Simulation summary

Crystal  Case  Method  Nearest Ir neighbour distance from the Ru solute [angstrom]  Bader charge of solute Ru [e]  Voronoi volume VV of solute Ru [Å3]
Ru segregated at the Σ5 (210)[001] symmetric tilt grain boundary in fcc Ir  preferred segregation site, areal solute density 1/0.83 nm⁻²  DFT (r2SCAN)  2.60  0.39  14.1